- diamond-cubic Ge (Fd-3m, no. 227), As-vacancy complex, μ_tot(q = -2) = 1 μB, μ_tot(q = -3) = 0 μB: DD-r2SCAN (remark: less sure for a partly filled level; depends on the cell's size; such values missed their lab check) PL band width W(0 K) for hole capture by the -3 state 0.05 eV
- bixbyite In2O3, pair made of Mo incorporated on the In sublattice and an O self-interstitial, q = 0, S = 1/2, 6-fold coordinated In site with a mean O–In distance of 2.19 Å, approximate C1 symmetry: DD-PBE0 on HSE06 geometries total net spin on indium atoms 0.04 electrons, total net spin on molybdenum atoms 0.83 electrons, total net spin on oxygen atoms 0.13 electrons
- bare AlN(10-10), surface Al atom (bonded to 3 N, and to Cl of the adsorbate; 0.1 Å below the adsorbate-free surface's top heavy atom) beside intact adsorbed Cl2, coverage 1.08 per nm²: HSE06 ΔSCF on r2SCAN+rVV10 geometries (remark: its lab check passed, but had no case like this; at best metastable, as a reacted form is lower) Al 2p3/2 relative binding energy (substrate line set to zero) 0.89 eV
- bare (010)-oriented β-Ga2O3 surface, surface Ga atom (bonded to 3 O, and to N of the adsorbate; level with the adsorbate-free surface's top heavy atom; Ga-O 1.78 to 1.88 Å, Ga-adsorbate N 2.05 Å) beside reacted SiMe2(NMe2)2 (split into C4H12NSi (on Ga and O) and C2H6N (on Ga)), adsorbed at a surface density of 0.73 × 10¹⁴ per cm²: PBEsol ΔSCF on r2SCAN+rVV10 geometries (remark: its lab check passed, but had no case like this; the surface is metastable, as it has a lower form; other products may be lower) Ga 2p3/2 relative binding energy (substrate line set to zero) -0.14 eV
- W (Pm-3n), Sc on W's site, the lowest of the inequivalent sites: RPBE on r2SCAN geometries (remark: not checked against measurements) heat of solution of Sc from bulk scandium 0.67 eV
- hexagonal La2O3 (P-3m1, no. 164), Co incorporated on the La sublattice, charge -1, spin 3/2, about C3v symmetry, nucleus: La with 8 O at 2.35 to 3.24 Å, 5.32 Å from the atom with the most spin: DD-PBE0 on HSE06 geometries site spin magnetisation (Voronoi-cell integration) 0.002 electrons
- corundum (Al2O3), pair made of La incorporated on the Al sublattice and Zr incorporated on the Al sublattice, charge 0, spin 1/2, about C3 symmetry, nucleus: Al with 6 O at 1.83 to 2.00 Å, 2.89 Å from the atom with the most spin, mean of 3 alike: PBEsol on HSE06 geometries ²⁷Al nuclear quadrupole coupling constant (NQCC) 3.84 MHz, site spin magnetisation (Voronoi-cell integration) 0.003 electrons
- the reaction Rh(cod)* + O* → Rh* + cyclo[CH(O)CH2CH2CHCHCH2CH2CH]* on Rh(100), cod: 1,5-cyclooctadiene: r2SCAN+rVV10//rev-vdW-DF2 (remark: this method puts whole depositions too far uphill) reaction energy at infinite separation of the adsorbed species 0.55 eV
- Si2CN4 (Aea2, no. 41), In incorporated on the C sublattice: G0W0 from r2SCAN + r2SCAN relaxation energies (remark: an unsure finite-size correction; the carriers may be the host's own; a charge may not be stable; the host's gap may be too narrow; not converged with the cell's size; not checked against measurements) (−2/−3) thermodynamic transition level above the valence band edge 5.23 eV
- the reaction Al(Me-amd)(CH3)2* → Al(CH3)2* + Me-amd* on Al-terminated NiAl(100), Me-amd: N,N'-dimethylacetamidinate: optB88-vdW//rev-vdW-DF2 (remark: this method puts whole depositions too far uphill) reaction energy at infinite separation of the adsorbed species 0.10 eV
- a-Si3N4 (4.3 F nm⁻², 4.3 NH nm⁻²), etch step (*N)3SiF + CH3F(g) → (*N)2SiF2 + *N(CH3) (CH3F breaking the Si-N back bond), 1.16 nm² slab cell, reaction at the Si with starting bonds of 1.58 Å to F and 1.73, 1.77 and 1.80 Å to N, of which the 1.80 Å one is cleaved: rev-vdW-DF2//r2SCAN+rVV10 (remark: r2SCAN+rVV10 missed its lab check on barriers; a lower path may exist; a structure isn't fully relaxed; its edge-sharing tetrahedra may be unusually reactive; one patch of a glass that a learned potential made; one site of one small amorphous model; the surface is metastable, as it has a lower form) activation energy from the adsorbed state 2.25 eV, barrier height relative to the separated reactants 1.88 eV, reverse activation energy 2.89 eV, overall reaction barrier, taken as the greatest climb from any state to one after it 2.25 eV
- the reaction CH3C(CH2)O* → CH2C(CH2)O* + H* on Pt(111): r2SCAN+rVV10//rev-vdW-DF2 (remark: the same calculation in rev-vdW-DF2 missed its lab check) reaction barrier measured from the adsorbed reactant 0.61 eV